Computed values

At the PBEsol level, BaCo2SbAs (I4mm) shows a formation energy of -0.52 eV/atom.
At the PET-OMAD-S (machine-learned potential) level, MgCaGe<sub>3</sub> (Pmn2<sub>1</sub>, #31) shows a highest zone-centre vibration of the computed cell of 322.3 cm⁻¹.